DFT results

hexagonal Mg2IrGe (P6_3/mmc, No. 194) by DFT (r2SCAN) -> modulus of rigidity (G) 65 GPa, tensile modulus 163 GPa